{"formula": "(21-31) twin in hcp Ru with Sn atoms at the boundary", "case": "on Ru sites, solute coverage 1.07 atoms/nm²", "xc": "r2SCAN", "shortest Sn-Ru distance [Å]": 2.59, "Bader charge of the Sn solute [e]": 0.59, "expansion normal to the boundary, relative to the clean one [Å]": 0.06}